Computed values

With GGA-PBEsol, we obtain for oxygen atoms randomly occupying carbon lattice sites in WC (P-6m2) (c = 11.8/100 per lattice site, or 24% relative to C sites only) a typical O–O NN distance of 2.74 Å, a typical shortest O–C distance for each O atom of 2.79 Å, a typical shortest O–W distance for each O atom of 2.16 Å, a typical C–C NN distance of 2.85 Å, a typical shortest C–W distance for each C atom of 2.16 Å and a typical W–W NN distance of 2.80 Å.
Calculations on oxygen atoms randomly occupying nitrogen lattice sites in W2N (I41/amd) (c = 12.0/100 per lattice site, or 36% relative to N sites only) with GGA-PBEsol yield a typical O–O NN distance of 2.83 Å, a typical shortest O–N distance for each O atom of 2.67 Å, a typical shortest O–W distance for each O atom of 2.10 Å, a typical N–N NN distance of 2.82 Å, a typical shortest N–W distance for each N atom of 2.07 Å and a typical W–W NN distance of 2.68 Å.
Calculations on O atoms dispersed at random in the lattice interstices of TiSi2 (Fddd) (11.9 for every 100 atomic sites of the perfect crystal) with GGA-PBEsol (remark: the interstitials may not be on their most stable site; not fully relaxed) yield a typical O–O NN distance of 3.40 Å, a typical shortest O–Ti distance for each O atom of 2.06 Å, a typical shortest O–Si distance for each O atom of 1.72 Å, a typical Ti–Ti NN distance of 3.15 Å, a typical shortest Ti–Si distance for each Ti atom of 2.53 Å and a typical Si–Si NN distance of 2.47 Å.